Simulation summary

DFT-PBEsol predicts that CuAlSTe [Cc] (+3% biaxial strain in the (001) plane) has a volume of 22.5 Å³ per atom. HSE12s gives Zr2Zn3Ge [Pmm2] a density of states within about 0.2 eV of the Fermi level of 0.401 states/eV per atom.